dielectric-dependent range-separated hybrid r2SCAN predicts that Nb substituting for Sn in free-standing monolayer 1T-SnS2 (remark: such values missed their lab check) has a (0/+1) thermodynamic transition level above the valence band edge of 1.71 eV, a (0/+1) thermodynamic transition level below the conduction band edge of 1.87 eV, a vacuum-aligned ε(+1/0) of -6.32 eV, a (−1/0) thermodynamic transition level above the valence band edge of 2.52 eV, a (−1/0) thermodynamic transition level below the conduction band edge of 1.06 eV and a vacuum-aligned ε(0/-1) of -5.50 eV.

DD-RSH-CAM gives a P interstitial defect in stibnite (Sb2S3) (remark: a lower state may be missing; a charge may not be stable; this method missed its lab check) a (−3/−1) thermodynamic transition level above the valence band edge of 1.61 eV and a (−3/−1) thermodynamic transition level below the conduction band edge of 0.20 eV.

HISS gives Ta on Al's site in wurtzite AlN (space group P63mc) (net spin 2 μB at charge 0 and 3 μB at charge -1) (remark: this method missed its lab check) a (−1/0) thermodynamic transition level above the valence band edge of 5.75 eV and a (−1/0) thermodynamic transition level below the conduction band edge of 0.87 eV.

DD-r2SCAN predicts that Ge on Si's site next to Mg on Si's site in 4H-SiC (space group P63mc) (on the hexagonal site of Si and the quasi-cubic site of Si, net spin 2 μB at charge 0 and 1 μB at charge -1) (remark: the pair isn't bound at some charges) has a (−1/0) thermodynamic transition level above the valence band edge of 0.83 eV and a (−1/0) thermodynamic transition level below the conduction band edge of 2.68 eV.

r2SCAN gives Ag substituting for Zr in m-ZrO2 (total magnetic moment 0 μB for q = -1 and 1 μB for q = -2) (remark: this method missed its lab check) a (−2/−1) thermodynamic transition level above the valence band edge of 1.55 eV and a (−2/−1) thermodynamic transition level below the conduction band edge of 2.60 eV.

G₀W₀@r2SCAN + r2SCAN relaxation energies predicts that a Si interstitial defect in BN (space group F-43m) (remark: a lower state may be missing; the guest may have taken a host atom's site; the host's gap may be too narrow; not converged with the cell's size; not checked against measurements) has a (0/+1) thermodynamic transition level above the valence band edge of 3.61 eV.

HSE06 gives Ca on Hf's site next to interstitial Cu in monoclinic HfO2 (space group P21/c) (in its lowest form at each charge) (remark: not checked against measurements) a (0/+1) thermodynamic transition level above the valence band edge of 1.09 eV, a rate of change with pressure of E_T − E_V for the (+1/0) level of -1 meV/GPa and a pressure coefficient of the depth of the (+1/0) charge transition level below the conduction band edge of 1 meV/GPa.

HISS predicts that a W–vacancy defect pair (W_{In}–V_{Zn}) in InGaZnO4 (space group P2/m) (ordered-cation cell, In site, coordination number 6 (O), d_avg = 2.19 Å, M = 0 μB (q = +1), M = 1 μB (q = 0)) (remark: this method missed its lab check) has a (0/+1) thermodynamic transition level above the valence band edge of 3.11 eV and a (0/+1) thermodynamic transition level below the conduction band edge of 0.93 eV.

HISS gives La substituting for Zr in zircon (ZrSiO4) (total magnetic moment 2 μB for q = +1 and 1 μB for q = 0) (remark: this method missed its lab check) a (0/+1) thermodynamic transition level above the valence band edge of 0.58 eV and a (0/+1) thermodynamic transition level below the conduction band edge of 6.83 eV.

r2SCAN+rVV10 + SOC gives a single-atom Cl adsorbate on the Se face of unsupported Janus 2H WSSe monolayer (remark: such values missed their lab check) a (−1/0) thermodynamic transition level above the valence band edge of 0.38 eV, a (−1/0) thermodynamic transition level below the conduction band edge of 1.20 eV and a vacuum-aligned ε(0/-1) of -5.04 eV.

r2SCAN predicts that Pd on Ga's site in zinc-blende GaAs (space group F-43m) (net spin 2 μB at charge +1 and 3 μB at charge 0) (remark: the spin is unsure; this method missed its lab check) has a (0/+1) thermodynamic transition level above the valence band edge of 0.07 eV and a (0/+1) thermodynamic transition level below the conduction band edge of 0.89 eV.

DD-RSH-CAM gives a Fe interstitial defect in MgAl2O4 spinel (remark: a lower state may be missing; less sure for a partly filled d or f shell; a charge may not be stable; the carriers may be the host's own; the host's gap may be too wide; this method missed its lab check) a (+3/+4) thermodynamic transition level above the valence band edge of 0.23 eV and a (+3/+4) thermodynamic transition level below the conduction band edge of 9.00 eV.

DD-r2SCAN gives O on C's site next to a vacancy of C in C (space group Fd-3m) (net spin 2 μB at charge 0 and 3 μB at charge -1) (remark: the spin is unsure) a (−1/0) thermodynamic transition level above the valence band edge of 2.91 eV and a (−1/0) thermodynamic transition level below the conduction band edge of 2.67 eV.

HSE06 gives Te-site Pb in free-standing 2H-MoTe2 single layer (remark: a charge is only barely stable; such values missed their lab check) a (0/+1) thermodynamic transition level above the valence band edge of 0.14 eV, a (0/+1) thermodynamic transition level below the conduction band edge of 1.43 eV and a vacuum-aligned ε(+1/0) of -5.08 eV.

DD-RSH-CAM + a hydrogenic model with r2SCAN's band mass predicts that a Li interstitial defect in luzonite Ga3AlAs4 (ordered alloy) (remark: a lower state may be missing; this method missed its lab check) has a (0/+1) thermodynamic transition level above the valence band edge of 1.89 eV and a (0/+1) thermodynamic transition level below the conduction band edge of 0.00 eV.

r2SCAN with HSE06 band edges predicts that Pd on Ga's site in Ga3AlP4 (space group P-43m) (an ordered alloy) (remark: less sure for a partly filled d or f shell) has a (0/+1) thermodynamic transition level above the valence band edge of 0.46 eV, a (0/+1) thermodynamic transition level below the conduction band edge of 1.83 eV, a (−1/0) thermodynamic transition level above the valence band edge of 1.09 eV, a (−1/0) thermodynamic transition level below the conduction band edge of 1.20 eV, a (−2/−1) thermodynamic transition level above the valence band edge of 1.43 eV and a (−2/−1) thermodynamic transition level below the conduction band edge of 0.86 eV.